{"compound": "orthorhombic ordered Mg0.875Zn0.125Se0.125Te0.875", "space_group": "Pmm2", "method": "DFT-r2SCAN", "bulk modulus [GPa]": 40}
{"compound": "trigonal ordered Cd0.5Hg0.5Te", "space_group": "P3m1", "system": "(11-20) surface, 9.2 Å thick", "method": "DFT-HSE06", "computed smallest direct gap [eV]": 1.848}